First-principles data

## Ta2BaO6 (space group Pbam, No. 55)
PBEsol results
average volume per atom: 13.8 Å3/atom